Calculated properties

crystal  symmetry  system  method  remark  calculated bandgap [eV]  experiment
Nb5Mo4Al  P4/mmm  -  HSE  -  0.0  -
Sn2Si5  C2/m  -  HSE  -  0.6  -
V9Mo2  C2/m  (110) face, 4.0 Å film  HSE  -  0.0  -
IrRh2In3  -  (010)-cut slab, about 13 Å thick ({110} on the underlying cubic axes), with Ga for the outermost In  HSE  -  0.0  -
Ti2Ni  I4/mcm  (100) face, 11.9 Å film  GGA-PBEsol  -  0.0  -
Sn3S4Se2  R3  -  GW (G₀W₀@r²SCAN)  -  2.2  -
NbMnCoGa  F-43m  (110) surface, 4.2 Å film  HSE  doubtful  0.4  -
Ca4Bi4O8I3Br  Cm  -  r²SCAN50  -  6.5  -
Co2Ni3Al5  C2/m  -  HSE  -  0.0  -
La4AgAu3Si4  Imm2  -  r²SCAN  -  0.0  -
Ti3MoIr  Cmcm  (001) face, 4.4 Å film  GGA-PBEsol  -  0.0  -
Y3Ge2  P4/mbm  (100) face, 11.3 Å film  HISS  -  0.0  -
ordered Ga0.5Al0.5N  Pna21  -  HSE  -  4.4  -
K3Cl2I  P-3m1  (11-20) face, 4.6 Å film  GGA-PBEsol  -  4.0  -
VSn  -  (10-11)-cut slab, about 8 Å thick  HSE  -  0.0  -
PbSnSSe  Cm  (010) face, 10.6 Å film  r²SCAN  -  1.1  -
VRuGa  I4mm  (110) face, 10.6 Å film  r²SCAN  -  0.0  -
SrCl4  P-1  (100) face, 5.1 Å film  PBEsol+D3(BJ)  -  2.6  -
Ti4Fe  I4/m  -  HISS  -  0.0  -
L21 HfNi2Al  -  (110) face, 8.5 Å film  WC  -  0.0  bulk HfNi2Al (Heusler, Fm-3m): band gap 0 eV (a metal, no gap)
Rb2MgFeH6  P-3m1  (11-20) face, 11.9 Å film  r²SCAN  -  1.1  -
Bi2InS4Cl  C2/m  (010) face, 7.8 Å film  HSE  -  3.3  -
Rb2CdO2  Pbcn  (010) face, 9.5 Å film  HSE  -  1.9  -
EuIrPt  Imma  -  GGA-PBEsol  -  0.0  -